First-principles data

Task: estimate the AMSET in r2SCAN result for CaBePH [P3m1] (temperature: 300, carriers: holes, doping: 19).
Answer: hole mobility at 300 K (AMSET) 124 cm²/(V s), S (AMSET, p = 10¹⁹ cm⁻³, T = 300 K) 185 μV K⁻¹ and maximum p-type power factor at 300 K from AMSET 7.3 μW/(cm K²)